Computed values

Calculations on a surface Pd atom (bonded to 9 Pd, and to C and Al of the adsorbate; 0.2 Å above the adsorbate-free surface's top heavy atom) beside the adsorbed product of the step AlMe3 → AlMe2* + Me* on clean (111) surface of palladium (areal coverage of 0.95 per square nanometer) with PBEsol ΔSCF on r2SCAN+rVV10 geometries (remark: its lab check passed, but had no case like this; the product may have lower forms) yield a Pd 3d5/2 core-level binding energy relative to E$_F$ (calibrated against one experimental peak) of 335.87 eV and a Pd 3d5/2 binding energy shift relative to the substrate peak of 0.78 eV.